DFT results

We ran EAM (force field) on NiPt2 (Fm-3m) (remark: without LO-TO splitting) and found that its highest zone-center phonon frequency is 241 cm⁻¹.